Calculated properties

r2SCAN+D3(BJ)-ATM run on CsSrH2F [P4/mmm], at 1 GPa finished: static dielectric constant = 12.8
PET-MAD-S 1.6 (machine-learned potential) run on SrInGa [P3m1] (remark: doubtful: it relaxed to a cell whose proportions differ from the given one's by over 8%) finished: enthalpy of formation = -0.58 eV atom⁻¹
LDA run on PdNiIn2 [Fm-3m] finished: bulk modulus K = 153 GPa
PBEsol run on Cd3In2GaP3Se3 [Cm], +1.6% biaxial strain in the (010) plane finished: lowest optical-branch frequency at the BZ center (negative for an imaginary mode) = 45.51 cm^-1
PBEsol run on HfPtS3Te [P3m1] finished: average DOS within approximately ±0.2 eV of the Fermi level = 0.168 states/eV per atom
B3LYP+SOC run on ordered Mg0.5Hg0.5Te [P-4m2], biaxially strained by +1% in the (001) plane finished: cell volume per atom = 36.3 A^3/atom
r2SCAN run on Rh2Pd3 [I4/mmm] finished: lowest optical-branch frequency at the BZ center (negative for an imaginary mode) = 88.40 cm^-1
PBEsol run on Ir2Al3 [P-3m1] finished: enthalpy of formation = -0.74 eV atom⁻¹
HSE06 run on Rb2SnMg2Te4 [C2/m] finished: cell volume per atom = 36.7 A^3/atom
WC run on Nb3VSi2C2 [P3m1], same cell size and shape as Nb3VGa2C2 finished: calculated energy band gap = 0.00 eV
PET-OMAD-S+D3(BJ) (machine-learned potential) run on CTe2 [Ibam] (remark: doubtful: it relaxed to a cell whose proportions differ from the given one's by over 8%) finished: lowest optical-branch frequency at the BZ center (negative for an imaginary mode) = 41.25 cm^-1
PBEsol run on In7NSb6 [R3m] finished: average DOS within approximately ±0.4 eV of the Fermi level = 0.155 states/eV per atom
r2SCAN run on NiAgBi4 [P4/mmm] (remark: without LO-TO splitting) finished: highest phonon wavenumber at q = 0 (without LO–TO splitting) = 110 cm^-1
vdW-DF-cx run on FeSi-type PdAl, biaxially strained by +2% in the (001) plane finished: cell volume per atom = 14.7 A^3/atom
r2SCAN run on HfSi2C3 [P3m1] finished: cell volume per atom = 12.1 A^3/atom
rev-vdW-DF2 run on Zr4NiPd [P4/mmm] finished: average DOS within approximately ±0.2 eV of the Fermi level = 0.850 states/eV per atom